Calculations on the (100) face of LiSrAs in Pnma with r2SCAN yield an E_surf of 0.79 J m-2. Calculations on the (113) face of Si2Se in Cmcm with r2SCAN (remark: perhaps lowered by a distortion) yield an E_surf of 0.49 J m-2. Calculations on the (101) face of Sc4TaN5 in C2/m with r2SCAN yield an E_surf of 1.51 J m-2. Calculations on the (10-12) surface of Y2Zn2Te in P-6m2 with r2SCAN+rVV10 yield an E_surf of 1.12 J m-2. With r2SCAN+rVV10, we obtain for the (312) face of In4SnSe8 in P-4 an E_surf of 0.57 J m-2. Calculations on the (110) face of Ga4SiSb2Te in I-42m with r2SCAN+rVV10 yield an E_surf of 0.74 J m-2. With r2SCAN, we obtain for the (010) face of ordered Ba0.25Sr0.75O in Cmmm an E_surf of 0.53 J m-2. Calculations on the (01-12) face of Zn3Al2S6 in R3 with r2SCAN+rVV10 yield an E_surf of 0.87 J m-2. Calculations on the (1-13) face of Sr4ZrN4 in P-1 with r2SCAN yield an E_surf of 0.89 J m-2. Calculations on the (011) face of TaI4 in C2/m with r2SCAN+rVV10 yield an E_surf of 0.22 J m-2. Calculations on the (201) face of SrZr2O5 in Pnma with r2SCAN yield an E_surf of 0.91 J m-2. With r2SCAN, we obtain for the (012) surface of BiGaO3 in Pcca an E_surf of 0.65 J m-2.